First-principles data

crystal	space group	case	method	result	measured
rhombohedral InS	R3m	start: r²SCAN	GW (G₀W₀@r2SCAN)	calculated band gap 1.99 eV	InS (orthorhombic, Pnnm): band gap = 1.9 eV
tetragonal YAu<sub>2</sub>Al<sub>2</sub>	P4/nmm	-	r²SCAN	magnetic moment 0.00 μB per atom	-
monoclinic Pb<sub>4</sub>Lu<sub>2</sub>O<sub>7</sub>	P2<sub>1</sub>	-	r²SCAN	density 8.81 g/cm³; energy above competing phases 47 meV/atom; cohesive energy 5.27 eV/atom	-
rhombohedral In<sub>7</sub>SnO<sub>12</sub>	R-3	-	r²SCAN	density 6.93 g/cm³; energy above competing phases 53 meV/atom	-
Tm5S7	C2/m	(20-3) surface	r2SCAN+rVV10	surface energy 0.99 J/m²	-
rhombohedral Sc<sub>4</sub>Ti<sub>3</sub>O<sub>12</sub>	R3m	-	r²SCAN	density 3.76 g/cm³; energy above competing phases 126 meV/atom; cohesive energy 6.85 eV/atom	-
tetragonal V<sub>2</sub>Mo<sub>3</sub>H	I-4m2	-	r²SCAN	density 8.52 g/cm³; energy above competing phases 47 meV/atom; states at Fermi level 0.45 per eV per atom	-
Sc5HfTi2N8	P2/m	-	r²SCAN	density 5.84 g/cm³; energy above competing phases 18 meV/atom; cohesive energy 6.75 eV/atom; states at Fermi level 0.24 per eV per atom	-
Pd2Be3Si	R-3m	-	r²SCAN	density 6.91 g/cm³; energy above competing phases 61 meV/atom; cohesive energy 4.41 eV/atom; states at Fermi level 0.17 per eV per atom	-
MgZnCl4	I41cd	(001) surface	r²SCAN	surface energy 0.18 J/m²	-
rhombohedral LiVO<sub>3</sub>	R3c	-	r2SCANh	formation energy -2.51 eV per atom	-
tetragonal BaAc<sub>3</sub>Co<sub>3</sub>NiC<sub>8</sub>	P4<sub>1</sub>	temperature: 300	r2SCAN+rVV10	share of the heat-carrying phonons' scattering that is by four-phonon collisions at 300 K by the Boltzmann equation in r2SCAN 4.8 %; free path beyond which half of the heat is carried at 300 K by the Boltzmann equation in r2SCAN 57.2 nm	-